Simulation summary

At the r2SCAN-D4//ωB97X-D3(BJ) level, the gas-phase dissociative electron attachment e⁻ + GeEtCl2 → GeCl2 + C2H5⁻ (remark: not checked against measurements) shows a thermodynamic threshold energy at 0 K of 1.56 eV.
At the r2SCAN-D4//ωB97X-D3(BJ) level, the gas-phase dissociative ionization e⁻ + nBuNH2 → CH3CH2CH2CH2NH + H⁺ + 2 e⁻ (parent molecule: butylamine) shows a thermodynamic threshold energy at 0 K of 17.57 eV.
According to B2GP-PLYP-D3(BJ)//ωB97X-D3(BJ), the electron-induced heterolytic cleavage CClBr$_2$ → CBr$_2$⁺ + Cl⁻ in the gas phase (remark: not checked against measurements) has a thermodynamic threshold energy at 0 K of 8.12 eV.
According to r2SCAN-D4//ωB97X-D3(BJ), the gas-phase dissociative ionization e⁻ + ClO3 → ClO2 + O⁺ + 2 e⁻ (remark: not checked against measurements) has a thermodynamic threshold energy at 0 K of 15.54 eV.
According to ωB97M-V//ωB97X-D3(BJ), the gas-phase DEA reaction RhCl₂(NH₂) + e⁻ → RhCl(NH₂)⁻ + Cl (remark: not checked against measurements; a ground state's spin is unsure) has a thermodynamic threshold energy at 0 K of 0.24 eV.
According to r2SCAN-D4//ωB97X-D3(BJ), the gas-phase dissociative ionization e⁻ + Rh(Me-amd)2 → Rh(Me-amd) + Me-amd⁺ (rearranged) + 2 e⁻ (Me-amd: N,N'-dimethylacetamidinato) (remark: not checked against measurements; a ground state's spin is unsure) has a thermodynamic threshold energy at 0 K of 12.38 eV.
At the ωB97M-V//ωB97X-D3(BJ) level, the gas-phase ion-pair formation e⁻ + pyrrole → C4H4N⁺ (SMILES C1=C[N]C=C1) + H⁻ + e⁻ (remark: not checked against measurements; a ground state's spin is unsure) shows a thermodynamic threshold energy at 0 K of 12.29 eV.
At the ωB97M-V//ωB97X-D3(BJ) level, the electron-induced heterolytic cleavage GeFCl → GeCl⁺ + F⁻ in the gas phase (remark: not checked against measurements) shows a thermodynamic threshold energy at 0 K of 9.41 eV.
At the r2SCAN-D4//ωB97X-D3(BJ) level, the gas-phase DEA channel NbF$_4$(NCO) + e⁻ → NbF$_4$⁻ + NCO (remark: not checked against measurements) shows a thermodynamic threshold energy at 0 K of 2.65 eV.
At the r2SCAN-D4//ωB97X-D3(BJ) level, the IrO$_2$H + H⁻ channel of DEA to gaseous IrO$_2$H$_2$ (remark: not checked against measurements) shows a thermodynamic threshold energy at 0 K of 1.35 eV.
According to ωB97M-V//ωB97X-D3(BJ), the NFBr⁺ + Br + 2e⁻ channel in electron ionization of gaseous NFBr$_2$ (remark: not checked against measurements) has a thermodynamic threshold energy at 0 K of 11.45 eV.
According to CCSD(T)//ωB97X-D3(BJ), the gas-phase dissociative ionization e⁻ + HO2 → OH + O⁺ + 2 e⁻ (parent molecule: hydroperoxyl radical) (remark: not checked against measurements) has a thermodynamic threshold energy at 0 K of 16.21 eV.
At the CCSD(T)//ωB97X-D3(BJ) level, the InClI⁺ + I + 2e⁻ channel in electron ionization of gaseous InClI$_2$ (remark: not checked against measurements) shows a thermodynamic threshold energy at 0 K of 10.27 eV.
According to ωB97M-V//ωB97X-D3(BJ), the gas-phase ion-pair formation e⁻ + ZnCl2(NHMe2) → ZnCl(NHMe2)⁺ + Cl⁻ + e⁻ (remark: not checked against measurements) has a thermodynamic threshold energy at 0 K of 6.92 eV.
According to PBE0-D3(BJ)//ωB97X-D3(BJ), the BBr$_2$ + I⁻ channel of DEA to gaseous BBr$_2$I (remark: not checked against measurements) has a thermodynamic threshold energy at 0 K of 0.41 eV.
According to ωB97M-V//ωB97X-D3(BJ), the gas-phase dissociative ionization e⁻ + GeH3(OMe) → GeH3 + OCH3⁺ (rearranged) + 2 e⁻ (remark: not checked against measurements) has a thermodynamic threshold energy at 0 K of 10.80 eV.
At the PBE0-D3(BJ)//ωB97X-D3(BJ) level, the gas-phase DEA channel AlH(PH$_3$) + e⁻ → AlH⁻ + PH$_3$ (remark: not checked against measurements) shows a thermodynamic threshold energy at 0 K of 0.04 eV.
At the B2GP-PLYP-D3(BJ)//ωB97X-D3(BJ) level, the TaF$_4$ + H⁻ channel of DEA to gaseous TaHF$_4$ (remark: not checked against measurements) shows a thermodynamic threshold energy at 0 K of 2.36 eV.
According to PBE0-D3(BJ)//ωB97X-D3(BJ), the gas-phase ion-pair formation e⁻ + MoCp2(NH2) → MoCp2⁺ + NH2⁻ + e⁻ (remark: not checked against measurements) has a thermodynamic threshold energy at 0 K of 7.51 eV.
According to r2SCAN-D4//ωB97X-D3(BJ), the gas-phase dissociative ionization e⁻ + Zn(MeCp)2 → Zn(MeCp) + MeCp⁺ + 2 e⁻ (remark: not checked against measurements; a ground state's spin is unsure) has a thermodynamic threshold energy at 0 K of 10.19 eV.
According to r2SCAN-D4//ωB97X-D3(BJ), F⁺ fragment ion production via e⁻ + InFBr$_2$ → InBr$_2$ + F⁺ + 2e⁻ in the gas phase (remark: not checked against measurements) has a thermodynamic threshold energy at 0 K of 21.92 eV.
At the PBE0-D3(BJ)//ωB97X-D3(BJ) level, the gas-phase dissociative electron attachment e⁻ + BMeBr → BMe + Br⁻ (remark: not checked against measurements) shows a thermodynamic threshold energy at 0 K of 0.34 eV.
According to ωB97M-V//ωB97X-D3(BJ), the gas-phase dissociative ionization e⁻ + (SiMe2OMe)2O → (CH3)2SiOSi(CH3)2OCH3 + OCH3⁺ (rearranged) + 2 e⁻ (parent molecule: 1,3-dimethoxytetramethyldisiloxane) (remark: not checked against measurements) has a thermodynamic threshold energy at 0 K of 12.44 eV.
At the PBE0-D3(BJ)//ωB97X-D3(BJ) level, the gas-phase dissociative electron attachment e⁻ + SiMe(OEt)2 → SiMe(OEt) + OEt⁻ (remark: not checked against measurements) shows a thermodynamic threshold energy at 0 K of 1.82 eV.